Computed values

Q: What does HSE06 with r2SCAN's spin-orbit shift give for ZrSe2 on WS2?
A: The calculated energy gap of WS₂ is 2.044 eV and the calculated energy gap of ZrSe₂ is 1.075 eV.